DFT results

NbVO4 in P2/m, no. 10
functional: PBE
remark: not the ground state
density of states within about 0.4 eV of the Fermi level: 0.564 states/eV per atom
largest spin moment on one atom: 1.261 μB

Ag3CuNi2Sn2 in Pm, no. 6, biaxial ε∥ = +1%, (001) plane
functional: LDA
density of states within about 0.4 eV of the Fermi level: 0.432 states/eV per atom

NbTiO4 in Pmn21
functional: PBE
remark: doubtful
density of states within about 0.4 eV of the Fermi level: 0.452 states/eV per atom

Pb3Au2O5F2 in I4/mmm, no. 139
functional: PBEsol
density of states within about 0.4 eV of the Fermi level: 0.141 states/eV per atom

Si2CGe in P3m1, +1.5% shear strain between [11-20] and [1-100]
functional: PBE
density of states within about 0.4 eV of the Fermi level: 0.189 states/eV per atom
energy relative to the unstrained cell: 0.379 meV/atom
shear stress: 0.621 GPa

TiNbN2 in C2/m, no. 12
functional: r2SCAN
density of states within about 0.4 eV of the Fermi level: 0.420 states/eV per atom

TaTi2NbO8 in Pmmm, no. 47
functional: r2SCAN
density of states within about 0.4 eV of the Fermi level: 0.423 states/eV per atom
spin polarisation near the Fermi level: 56.37 %
largest spin moment on one atom: 0.479 μB

Ti6C5N in C2/m, no. 12
functional: LDA
density of states within about 0.4 eV of the Fermi level: 0.199 states/eV per atom